DFT results

mercury tantalum sulfide HgTaS₂ (R3̄m) by r2SCAN+rVV10 -> average Hg Bader charge 0.08 e, average Ta Bader charge 1.93 e, average S Bader charge -1.01 e
Ge3AsTe4 (Imm2) by r2SCAN+rVV10 -> average Ge Bader charge 0.38 e, average As Bader charge -0.02 e, average Te Bader charge -0.28 e
lanthanum tungsten oxide La₂W₃O₁₂ (C2/c) by r2SCAN meta-GGA -> average La Bader charge 2.31 e, average W Bader charge 3.02 e, average O Bader charge -1.14 e
Pd2PtGe2 (Cmc21) by r2SCAN meta-GGA -> average Pd Bader charge -0.24 e, average Pt Bader charge -0.56 e, average Ge Bader charge 0.52 e
barium bismuth sulfide Ba₂BiS₃ (Immm) by r2SCAN+rVV10 -> average Ba Bader charge 1.48 e, average Bi Bader charge 0.84 e, average S Bader charge -1.27 e
NbRh₂Cu intermetallic (P4/mmm) by r2SCAN meta-GGA -> average Nb Bader charge 1.43 e, average Rh Bader charge -0.70 e, average Cu Bader charge -0.04 e
CuFe₅(PO₄)₆ (R3) by r2SCAN+U -> average Cu Bader charge 1.58 e, average Fe Bader charge 2.05 e, average P Bader charge 3.90 e, average O Bader charge -1.47 e
tungsten manganese boride W₃MnB₃ (Cmcm) by r2SCAN meta-GGA -> average W Bader charge 0.80 e, average Mn Bader charge 0.30 e, average B Bader charge -0.90 e
ScCo (Pm-3m) by r2SCAN meta-GGA -> average Sc Bader charge 1.42 e, average Co Bader charge -1.42 e
Ta₂NbIr₃ intermetallic (Imma) by r2SCAN meta-GGA -> average Ta Bader charge 1.43 e, average Nb Bader charge 1.10 e, average Ir Bader charge -1.32 e
rubidium nickel oxide Rb₃NiO₃ (C2/m) by r2SCAN+U -> average Rb Bader charge 0.82 e, average Ni Bader charge 1.34 e, average O Bader charge -1.27 e
calcium zinc gallium silicide Ca₂Zn₄Ga₃Si (P4̄m2) by r2SCAN meta-GGA -> average Ca Bader charge 1.39 e, average Zn Bader charge -0.23 e, average Ga Bader charge -0.44 e, average Si Bader charge -0.53 e
Ti₃Bi intermetallic (P2₁/m) by r2SCAN meta-GGA -> average Ti Bader charge 0.48 e, average Bi Bader charge -1.45 e
uranium neptunium oxide UNp₂O₆ (Immm) by r2SCAN+U -> average U Bader charge 2.65 e, average Np Bader charge 2.56 e, average O Bader charge -1.29 e
Sc₄MgPt₅ intermetallic (P4/mmm) by r2SCAN meta-GGA -> average Sc Bader charge 1.69 e, average Mg Bader charge 1.62 e, average Pt Bader charge -1.67 e
BaBe₂(BO₃)F₃ (P6₃) by r2SCAN meta-GGA -> average Ba Bader charge 1.74 e, average Be Bader charge 1.77 e, average B Bader charge 2.43 e, average O Bader charge -1.69 e, average F Bader charge -0.88 e